DFT results

SOGGA11 run on LiSr2AgP2 [P-6m2] finished: compression modulus = 46 GPa
GGA-PBEsol run on MgSn3N4 [Pm-3m] finished: compression modulus = 163 GPa
GGA-PBEsol run on NbMo2C2 [R-3m] finished: compression modulus = 297 GPa
SevenNet-0 (machine-learned potential) run on Mn2VS4 [C2/m] finished: compression modulus = 56 GPa
r²SCAN run on La2Ir3CuZn4 [P-4m2] finished: compression modulus = 120 GPa
PET-OMat-S (machine-learned potential) run on ordered In0.6Ga0.4P0.4As0.6 [R3m] finished: compression modulus = 55 GPa
HSE run on TiNb2Ru4Al [R-3m] finished: compression modulus = 259 GPa
GGA-PBEsol run on CrRu2Pt6 [C2/m] (remark: not the ground state) finished: compression modulus = 284 GPa
HISS run on Mn2C [P63/mmc] finished: compression modulus = 350 GPa
HSE run on RbIn3I4 [Cmmm] finished: compression modulus = 13 GPa
r²SCAN run on In4GaSb4As [I-4m2] finished: compression modulus = 48 GPa
SevenNet-l3i5 (machine-learned potential) run on NiV2Ge2 [C2/m] finished: compression modulus = 148 GPa
SevenNet-0 (machine-learned potential) run on Ni5InAs [P4/mmm] finished: compression modulus = 160 GPa
GGA-PBEsol run on Cs2CdF4 [I4/mmm] finished: compression modulus = 37 GPa
MEAM (force field) run on Fe9Co2Mn [P4/mmm] finished: compression modulus = 185 GPa
MACE-MPA-0 (machine-learned potential) run on Cs2MgGe [Cmcm], fixed Cs2MgPb cell finished: compression modulus = 5 GPa
EAM (force field) run on Au4Cu3 [I4/mmm] (remark: doubtful: it relaxed to a cell whose proportions differ from the given one's by over 8%) finished: compression modulus = 145 GPa
HSE run on BaMgSbH [P4/nmm] finished: compression modulus = 32 GPa
CHGNet 0.3.0 (machine-learned potential) run on Ti3WRu3Co [P4mm] finished: compression modulus = 203 GPa
rev-vdW-DF2 run on Sn2TeO6 [P-31m] finished: compression modulus = 57 GPa
EAM (force field) run on W3Ta2TiAl2 [Pm] finished: compression modulus = 204 GPa
PET-OMAD-S (machine-learned potential) run on Pd5CdSb [P4/mmm] finished: compression modulus = 148 GPa
PET-OMat-S (machine-learned potential) run on Hf2VGe2 [P4/mbm] finished: compression modulus = 145 GPa
SevenNet-l3i5 (machine-learned potential) run on TiFeAl [I4mm] (remark: doubtful: it relaxed to a cell whose proportions differ from the given one's by over 8%) finished: compression modulus = 150 GPa